Within PBE0-D3(BJ), the gas-phase reaction S(NMe2) → S + NMe2 is found to have an interatomic distance from sulfur to the nitrogen atom of the leaving ligand in the reactant of 1.632 Å, an overall Wiberg-Mayer bond order between the leaving ligand and the rest of the complex of 1.34, a relaxed force constant of the bond that breaks of 541 N/m, a q_Bader(LG), reactant (LG = leaving group) of -0.31 e and a vertical electronic dissociation energy (unrelaxed fragments) of 331 kJ/mol.